First-principles data

| Compound | Symmetry | Theory | Remark | ΔE_mix vs. C2/c SrIrO4 and C2/c SrRhO4 [meV atom⁻¹] |
|---|---|---|---|---|
| Sr2IrRhO8 | C2, #5 | DFT-LDA | doubtful: it includes the strain energy of another functional's geometry | -24.44 |